First-principles data

| Compound | Space group | Method | Wavenumber of the lowest-lying optical phonon at the Brillouin zone centre (negative if imaginary) [cm^-1] |
|---|---|---|---|
| rhombohedral Ga4AlSbAs4 | R3m, no. 160 | MACE-MPA-0 (machine-learned potential) | 36.25 |